DFT results

HSE06 predicts that cubic PdCu4Sb (F-43m) ([001]–[110] shear strain: +1.12%) has a calculated bandgap of 0.00 eV. PBEsol+DMFT predicts that trigonal CaMn2As2 (P-3m1) (+1% equibiaxial strain in (0001)) (remark: not the ground state) has a largest persistent d-electron local moment in the paramagnet of 4.080 Bohr magnetons and a maximum short-time (τ = 0) d-shell moment of 4.157 Bohr magnetons.